Simulation summary

MACE-MPA-0 (machine-learned potential) predicts that CoRu₂Mo [P4/mmm] (lattice fixed to that of NbRu₂Co) has a K_0 of 235 GPa.